Simulation summary

crystal & space group & case & method & remark & result \\
\hline
the reaction Si2H6* → SiH3SiH2* + H* on Si-terminated C54-TiSi2(111) precovered with 10.3 Cl per nm² & - & 1.36 nm² cell & harmonic transition-state theory on optB88-vdW//rev-vdW-DF2 & the same calculation in rev-vdW-DF2 missed its lab check on clean surfaces' barriers; the layer has a lower arrangement that the search missed; the barrier may be too high, as the path starts above the reactants' lowest state; the surface itself rearranges; counts from the reactant's rearranged layer; the top may be too high, as its layer is in a higher form than the reactant's; may include a further rebuilding of the surface & log10 of the reaction probability per collision from the gas (300 °C, if the layer doesn't block it) -14.4 \\
adsorbed Ru monomer at a type-B step (triangular microfacet) on Pt(111) & - & - & r2SCAN+rVV10 & this method missed its lab check on metal adatoms; the slab's magnetism may be an artefact & adsorption energy at the step's foot, from the free atom (negative if bound) -5.619 eV \\
aqueous conversion of [Y(C3H2O4)(H2O)5]⁺ (capped trigonal prismatic, singlet, ligand bound by 2 carboxyl O) to [Y(C3H2O4)(H2O)8]⁺ (capped square antiprismatic, singlet, ligand bound by 1 carboxyl O) & - & balanced by liquid water; ligand, in any protonation state: malonate & ωB97M-V/SMD//B3LYP-D4 with 12 explicit outer waters and a learned potential's vibrations & not checked against measurements; unsure by about 10 kJ/mol & standard Gibbs energy change at 25 °C 34.0 kJ/mol \\
surface reaction SiIOC(CH3)(CHC(CH3)(O))(ads) → SiOC(CH3)(CHC(CH3)(O))(ads) + I(ads) on PtSi(011) with Si termination (b < a < c setting) & - & - & rev-vdW-DF2 & this method missed its lab check & activation barrier from the adsorbed reactant 0.30 eV \\
diffusion of the Ti self-interstitial along the coincidence interface of C54 TiSi2(001) with Ru(0001) & - & matched at 1:3 surface cells, rotated by 29.9°, Ru strained by 2% and 1.4%, with a the shortest axis and c the longest & r²SCAN & this method missed its lab check; an idealized interface; metastable, as the host can rebuild around the defect; the defect's lowest form includes an antisite, and might come apart; a path might leave an antisite behind & migration barrier (along [110]) 1.92 eV; migration barrier (in the plane, perpendicular to [110]) 1.92 eV; migration barrier in the easiest direction minus the bulk's 0.84 eV; migration barrier in the easiest direction minus the bulk's, plus the segregation energy 0.25 eV \\
reaction Ru(PhEt)(chd)* → Ru(cyclo[CH2CHCHCHCHCH])(PhEt)* + H* on Ru(0001) precovered with 7.5 O per nm² & - & 1.59 nm² cell, PhEt: ethylbenzene, chd: 1,3-cyclohexadiene & harmonic transition-state theory on r2SCAN+rVV10//rev-vdW-DF2 & the same calculation in rev-vdW-DF2 missed its lab check on clean surfaces' barriers; may be too fast, as any rise to the separated fragments isn't counted & log10 of the forward rate constant in s⁻¹ (200 °C) 7.8; log10 of the forward rate constant in s⁻¹ (300 °C) 8.8; log10 of the forward rate constant in s⁻¹ (400 °C) 9.5 \\
isolated system of one neutral phosphorus atom and one neutral cobalt atom & - & lowest electronic state found, relative to the separate atoms & scalar-relativistic Hartree-Fock & not checked against measurements & interaction energy (0.5 Å apart) 801.0 eV; interaction energy (0.6 Å apart) 464.5 eV; interaction energy (0.7 Å apart) 275.1 eV; interaction energy (0.8 Å apart) 159.5 eV; interaction energy (0.9 Å apart) 95.06 eV; interaction energy (1 Å apart) 59.73 eV \\
wurtzite GaN with Y on 16.7% of the cation sites & - & (0001) film at -2% biaxial strain, one quasi-random Ga40Y8N48 cell, single domain & r2SCAN+rVV10 & this method missed its lab check & piezoelectric constant d33,f of a clamped film (along its normal) 2.81 pm/V \\
beta-SiC & - & V_{C}-V_{Si} associate, 3C polytype, charge 0, spin 1, about C3v symmetry, nucleus: C with 4 Si at 1.88 to 1.91 Å, 2.98 Å from the atom with the most spin, mean of 6 alike & HSE06 & - & isotropic ¹³C hyperfine coupling a 6.35 MHz; axial ¹³C hyperfine coupling b (A∥ = a + 2b) 1.63 MHz; net spin on the atom (in its Voronoi cell) 0.029 electrons; net s spin on the atom (in its PAW sphere) 0.002 electrons; net p spin on the atom (in its PAW sphere) 0.016 electrons \\
gaseous GaMe2(OtBu) & - & name: (tert-butoxo)dimethylgallium & binary-encounter-Bethe (BEB) theory on Hartree-Fock orbitals with an ωB97M-V threshold & not checked against measurements & total electron-impact ionization cross section at 10 eV 0.0871 Å²; total electron-impact ionization cross section at 12 eV 0.486 Å²; total electron-impact ionization cross section at 15 eV 1.85 Å²; total electron-impact ionization cross section at 20 eV 6.41 Å²; total electron-impact ionization cross section at 30 eV 13.2 Å²; total electron-impact ionization cross section at 50 eV 19.1 Å² \\
N2 on Al-terminated Al3Ti(110) & - & - & optB88-vdW//rev-vdW-DF2 & the same calculation in rev-vdW-DF2 missed its lab check & adsorption energy (negative if bound) -0.79 eV; formation energy (against NH3(g) and H2(g)) 0.75 eV \\
gas-phase reaction VCl3(NCO) → VCl3 + NCO & - & - & a collision-limit estimate on ωB97M-V//PBE0-D3(BJ) & not checked against measurements; unsure, as CCSD(T) disagrees & log10 of an upper bound on the high-pressure rate constant in s⁻¹ (200 °C) -13.3; log10 of an upper bound on the high-pressure rate constant in s⁻¹ (300 °C) -7.8; log10 of an upper bound on the high-pressure rate constant in s⁻¹ (400 °C) -3.9 \\
RuB2 & Pmmn & r2SCAN structure, axes a < c < b & LAK + Boltzmann transport with a constant mean free path & not checked against measurements & transverse orbital magnetoresistance Δρ/ρ (averaged over three axes, with field times mean free path at 100 T nm) 0.49 %; transverse orbital magnetoresistance Δρ/ρ (averaged over three axes, with field times mean free path at 1000 T nm) 22 %; longitudinal orbital magnetoresistance Δρ/ρ (averaged over three axes, with field times mean free path at 100 T nm) 0.11 %; longitudinal orbital magnetoresistance Δρ/ρ (averaged over three axes, with field times mean free path at 1000 T nm) 3.7 % \\
vacant O site near the boundary between non-crystalline HfO2 and non-crystalline InGaZn4O7 & - & 6.7 Å into the amorphous InGaZn4O7 from interface 1 & TASK & one site in one model; one charge is only metastable; a lower structure may be missing; the same calculation in HSE06 missed its lab check & transition level above valence band of amorphous InGaZn4O7 (+2/+1) 3.70 eV \\
polar orthorhombic (Pca21) Hf0.75Zr0.25O2 with La on 6.25% of the cation sites and compensating vacancies on 1.56% of the O sites & - & stress-free, one quasi-random Hf23Zr7La2O63 cell & HSE06 & - & mean static permittivity (at fixed strain) 22.7; static permittivity along the long axis a (at fixed strain) 20.2; static permittivity along b (at fixed strain) 23.8; static permittivity along the polar axis c (at fixed strain) 24.2 \\
orthorhombic TaSn2 & Fddd & r2SCAN structure, axes a < b < c & PBEsol + Boltzmann transport with a constant mean free path & the same calculation in r2SCAN missed its lab check & apparent carrier density from the size of the mean Hall coefficient at 295 K 7.36 ×10²² cm⁻³; Hall mobility at 295 K per nm of mean free path 0.464 cm²/(V s) \\
In-Ga-Zn oxide (amorphous, 3:2:1 metal atomic ratio) & - & O atom (bonded to 3 In; 2.87 Å from the defect) at an O vacancy (charge 0; the missing O was bonded to 3 In and 1 Ga; nearest metals Ga at 1.4 Å, In at 1.8 Å, In at 2.3 Å, In at 2.9 Å and Ga at 3.7 Å) & r²SCAN & not checked against measurements; a learned potential made the glass; the structure isn't a minimum in HSE06; with the core hole its sign may differ & initial-state O 1s binding-energy shift (relative to its element's mean in the defect-free film) -0.24 eV; initial-state O 1s binding-energy shift (relative to the same atom without the defect) 0.07 eV \\
V_O defect in amorphous Ga-Zn oxide, Ga/Zn = 5/1 & - & 174-atom sample no. 1 & DD-PBE0 + transition-state theory with r2SCAN prefactors & a learned potential made the glass; not checked against measurements; corrected for the glass's own relaxation; a lower path may be missing & activation energy of the defect's diffusivity (charge +2, 100 to 400 °C) 1.97 eV; log10 of the diffusivity's Arrhenius prefactor in cm²/s (charge +2, 100 to 400 °C) -1.9 \\
gas-phase reaction Al(CH3CH(CH2)CH3)F2 → Al(CH3CHCH2)F2 + CH3 & - & - & a collision-limit estimate on ωB97M-V//PBE0-D3(BJ) with Lindemann falloff & not checked against measurements & log10 of an upper bound on the rate constant in s⁻¹ (300 °C, in 100 Pa of N2) -11.6 \\
α-In2Se3-structured Ga2S3 single layer & - & at +1% biaxial strain, relaxed from a polar start, fourfold metal below and sixfold above & LDA & not checked against measurements & calculated band gap 1.7 eV \\
cubic TiN & Fm-3m & B_{i} migration, at the highest saddle for diffusion in three dimensions, B next to 2 N & r²SCAN & rough, from a coarse k-mesh & relaxation volume 11.3 Å³ \\
an interstitial O2 molecule in amorphous In-Ga-Zn oxide (In:Ga:Zn = 4:1:1) & - & at a site beside a void where it rests at charge 0 as a triplet O2 molecule, with O bonded to no metal, and O bonded to no metal, Fermi level at the conduction band minimum, against O2 gas & HSE06 (relaxed in HSE06) & a learned potential made the glass; not checked against measurements, and a related check on crystals missed; without dispersion; one site in one model & formation energy (charge 0) 1.25 eV; formation energy (charge -1) 0.42 eV; formation energy (charge -2) -0.36 eV \\
Si(001)-(2×1) surface covered with adsorbed hydrogen & - & band of the twist of GeH2 bonded to two Si (mixed with the wag of GeH2 bonded to two Si; 2 modes per cell) at the reacting site before the step H* + H* → H2(g) (with one atom from each of two neighbouring top atoms that aren't dimerised (GeH-H and GeH-H); each site atom also has an outer H), 2.4 nm² cell & rev-vdW-DF2 & not checked against measurements & infrared intensity (per cell, field normal to the surface) 0.0 km/mol \\
isolated Mo atom on substrate-free 1T-TiS2 single layer with a cross-layer S vacancy pair on nearest-neighbour top and bottom sites & - & - & HSE06+rVV10 on r2SCAN+rVV10 geometries & the same calculation in r2SCAN+rVV10 missed its lab check; the empty opening is metastable; a lower state that displaces an atom of the sheet isn't counted & binding energy (at its deepest site, against the free atom, positive if bound) 3.86 eV; energy relative to an adatom on the pristine sheet (at its deepest site) 0.01 eV \\